Simulation summary

PdPt6Zn2 intermetallic in C2/m, #12 by DFT (r2SCAN) → mean Bader basin volume V_Bader of Pd 14.1 Å^3, mean Bader basin volume V_Bader of Pt 16.6 Å^3, mean Bader basin volume V_Bader of Zn 10.1 Å^3
Ca6Sn2Ge (calcium tin germanide) in P-62m, #189 by DFT (r2SCAN) → mean Bader basin volume V_Bader of Ca 17.1 Å^3, mean Bader basin volume V_Bader of Sn 60.2 Å^3, mean Bader basin volume V_Bader of Ge 54.3 Å^3
SrIrZnGa intermetallic in R3m, #160 by DFT (r2SCAN) → mean Bader basin volume V_Bader of Sr 21.2 Å^3, mean Bader basin volume V_Bader of Ir 29.9 Å^3, mean Bader basin volume V_Bader of Zn 19.8 Å^3, mean Bader basin volume V_Bader of Ga 18.4 Å^3
SrCaRh2Ge2 (strontium calcium rhodium germanide) in P4mm, #99 by DFT (r2SCAN) → mean Bader basin volume V_Bader of Sr 21.5 Å^3, mean Bader basin volume V_Bader of Ca 15.9 Å^3, mean Bader basin volume V_Bader of Rh 19.4 Å^3, mean Bader basin volume V_Bader of Ge 27.4 Å^3
Mg2WB6 in P6/mmm by DFT (r2SCAN) → mean Bader basin volume V_Bader of Mg 4.6 Å^3, mean Bader basin volume V_Bader of W 13.5 Å^3, mean Bader basin volume V_Bader of B 9.6 Å^3
Y2Ni4Zn5 intermetallic in Fmmm, #69 by DFT (r2SCAN) → mean Bader basin volume V_Bader of Y 15.8 Å^3, mean Bader basin volume V_Bader of Ni 16.0 Å^3, mean Bader basin volume V_Bader of Zn 15.4 Å^3
Cs4Rb3KBr8 (cesium rubidium potassium bromide) in R-3m, #166 by r2SCAN+rVV10 → mean Bader basin volume V_Bader of Cs 40.5 Å^3, mean Bader basin volume V_Bader of Rb 29.8 Å^3, mean Bader basin volume V_Bader of K 23.5 Å^3, mean Bader basin volume V_Bader of Br 48.7 Å^3
Sc3Ga4Al2 intermetallic in C2/m, #12 by DFT (r2SCAN) → mean Bader basin volume V_Bader of Sc 12.1 Å^3, mean Bader basin volume V_Bader of Ga 24.1 Å^3, mean Bader basin volume V_Bader of Al 13.2 Å^3
CrNbVO6 (chromium niobium vanadium oxide) in P4_2nm, #102 by r2SCAN+U → mean Bader basin volume V_Bader of Cr 7.6 Å^3, mean Bader basin volume V_Bader of Nb 8.9 Å^3, mean Bader basin volume V_Bader of V 6.9 Å^3, mean Bader basin volume V_Bader of O 11.8 Å^3
La4IrCu3 intermetallic in Pmm2, #25 by DFT (r2SCAN) → mean Bader basin volume V_Bader of La 25.0 Å^3, mean Bader basin volume V_Bader of Ir 28.7 Å^3, mean Bader basin volume V_Bader of Cu 23.3 Å^3
Au6GeBi2 in P-3m1, #164 by DFT (r2SCAN) → mean Bader basin volume V_Bader of Au 20.9 Å^3, mean Bader basin volume V_Bader of Ge 14.9 Å^3, mean Bader basin volume V_Bader of Bi 23.2 Å^3
NbAl intermetallic in P2_1/m, #11 by DFT (r2SCAN) → mean Bader basin volume V_Bader of Nb 18.4 Å^3, mean Bader basin volume V_Bader of Al 15.0 Å^3
Sr2ZnSi2 (strontium zinc silicide) in C2/m, #12 by DFT (r2SCAN) → mean Bader basin volume V_Bader of Sr 20.6 Å^3, mean Bader basin volume V_Bader of Zn 22.6 Å^3, mean Bader basin volume V_Bader of Si 31.7 Å^3
AmAtF in P4/nmm, #129 by r2SCAN+rVV10 → mean Bader basin volume V_Bader of Am 22.6 Å^3, mean Bader basin volume V_Bader of At 46.8 Å^3, mean Bader basin volume V_Bader of F 12.9 Å^3
BaMgZnGe2 (barium magnesium zinc germanide) in I-4m2, #119 by DFT (r2SCAN) → mean Bader basin volume V_Bader of Ba 26.7 Å^3, mean Bader basin volume V_Bader of Mg 7.1 Å^3, mean Bader basin volume V_Bader of Zn 19.1 Å^3, mean Bader basin volume V_Bader of Ge 31.2 Å^3
TaNi2P in Pnma by DFT (r2SCAN) → mean Bader basin volume V_Bader of Ta 12.8 Å^3, mean Bader basin volume V_Bader of Ni 11.0 Å^3, mean Bader basin volume V_Bader of P 13.9 Å^3
C18H15ClN2O2 in P-1, #2 by r2SCAN+rVV10 → mean Bader basin volume V_Bader of C 9.5 Å^3, mean Bader basin volume V_Bader of H 6.5 Å^3, mean Bader basin volume V_Bader of O 17.7 Å^3, mean Bader basin volume V_Bader of N 11.3 Å^3, mean Bader basin volume V_Bader of Cl 30.3 Å^3
Na4ZnP2 (sodium zinc phosphide) in R-3m, #166 by r2SCAN+rVV10 → mean Bader basin volume V_Bader of Na 11.0 Å^3, mean Bader basin volume V_Bader of Zn 29.6 Å^3, mean Bader basin volume V_Bader of P 48.9 Å^3
Y6Ge2SbS3 in C2/m, #12 by DFT (r2SCAN) → mean Bader basin volume V_Bader of Y 16.0 Å^3, mean Bader basin volume V_Bader of Ge 34.1 Å^3, mean Bader basin volume V_Bader of Sb 38.2 Å^3, mean Bader basin volume V_Bader of S 29.8 Å^3
CuTa2Se5 (copper tantalum selenide) in Cmcm, #63 by r2SCAN+rVV10 → mean Bader basin volume V_Bader of Cu 12.4 Å^3, mean Bader basin volume V_Bader of Ta 13.3 Å^3, mean Bader basin volume V_Bader of Se 28.2 Å^3
SrCa(CO3)2 in C2/c by DFT (r2SCAN) → mean Bader basin volume V_Bader of Sr 16.8 Å^3, mean Bader basin volume V_Bader of Ca 11.7 Å^3, mean Bader basin volume V_Bader of C 3.1 Å^3, mean Bader basin volume V_Bader of O 15.1 Å^3
Ca3Zn3Te2O12 garnet by DFT (r2SCAN) → mean Bader basin volume V_Bader of Ca 11.6 Å^3, mean Bader basin volume V_Bader of Zn 10.7 Å^3, mean Bader basin volume V_Bader of Te 8.5 Å^3, mean Bader basin volume V_Bader of O 13.7 Å^3
LaNi3GaB in P6/mmm by DFT (r2SCAN) → mean Bader basin volume V_Bader of La 19.8 Å^3, mean Bader basin volume V_Bader of Ni 13.0 Å^3, mean Bader basin volume V_Bader of Ga 14.9 Å^3, mean Bader basin volume V_Bader of B 8.2 Å^3
LiVO2F2 in P2_1/m, #11 by DFT (r2SCAN) → mean Bader basin volume V_Bader of Li 3.3 Å^3, mean Bader basin volume V_Bader of V 6.4 Å^3, mean Bader basin volume V_Bader of O 13.9 Å^3, mean Bader basin volume V_Bader of F 14.0 Å^3
Hf6CrRu5 in Immm by DFT (r2SCAN) → mean Bader basin volume V_Bader of Hf 13.3 Å^3, mean Bader basin volume V_Bader of Cr 15.7 Å^3, mean Bader basin volume V_Bader of Ru 21.5 Å^3
SrCuAtO6 in P312, #149 by r2SCAN+U → mean Bader basin volume V_Bader of Sr 17.8 Å^3, mean Bader basin volume V_Bader of Cu 7.7 Å^3, mean Bader basin volume V_Bader of At 11.4 Å^3, mean Bader basin volume V_Bader of O 15.4 Å^3
TlIn2PuI6 (thallium indium plutonium iodide) in R3, #146 by r2SCAN+U → mean Bader basin volume V_Bader of Tl 34.5 Å^3, mean Bader basin volume V_Bader of In 34.2 Å^3, mean Bader basin volume V_Bader of Pu 23.3 Å^3, mean Bader basin volume V_Bader of I 53.8 Å^3
Rb2NaTl3I6 (rubidium sodium thallium iodide) in C2/m, #12 by r2SCAN+rVV10 → mean Bader basin volume V_Bader of Rb 29.5 Å^3, mean Bader basin volume V_Bader of Na 11.1 Å^3, mean Bader basin volume V_Bader of Tl 34.7 Å^3, mean Bader basin volume V_Bader of I 56.1 Å^3
YMn6Sn4Ge2 (yttrium manganese tin germanide) in P6/mmm, #191 by DFT (r2SCAN) → mean Bader basin volume V_Bader of Y 15.4 Å^3, mean Bader basin volume V_Bader of Mn 13.7 Å^3, mean Bader basin volume V_Bader of Sn 23.4 Å^3, mean Bader basin volume V_Bader of Ge 20.8 Å^3
V3C2As in P6_3/mmc, #194 by DFT (r2SCAN) → mean Bader basin volume V_Bader of V 8.2 Å^3, mean Bader basin volume V_Bader of C 10.9 Å^3, mean Bader basin volume V_Bader of As 18.3 Å^3
Pd3PtIn intermetallic in P-1, #2 by DFT (r2SCAN) → mean Bader basin volume V_Bader of Pd 15.7 Å^3, mean Bader basin volume V_Bader of Pt 17.8 Å^3, mean Bader basin volume V_Bader of In 14.1 Å^3
ordered WSe0.5S1.5 in Pm, #6 by r2SCAN+rVV10 → mean Bader basin volume V_Bader of W 13.1 Å^3, mean Bader basin volume V_Bader of Se 23.0 Å^3, mean Bader basin volume V_Bader of S 21.2 Å^3